| Crystal | Symmetry | Case | Functional | Remark | Principal ⁴⁷Ti hyperfine value (smallest in size) [MHz] | Principal ⁴⁷Ti hyperfine value (middle in size) [MHz] | Principal ⁴⁷Ti hyperfine value (largest in size) [MHz] | Core-polarization part of the isotropic ⁴⁷Ti hyperfine coupling [MHz] |
|---|---|---|---|---|---|---|---|---|
| rutile titanium(IV) oxide | P4<sub>2</sub>/mnm, No. 136 | Co<sub>Ti</sub> center, charge -1, spin 2, about D2h symmetry, nucleus: Ti with 6 O at 1.94 to 1.99 Å, 3.55 Å from the atom with the most spin, mean of 4 alike | HSE06 | hardly checked against measurements for such a metal; the ground state is unsure | 0.04 | -0.07 | -0.55 | 0.10 |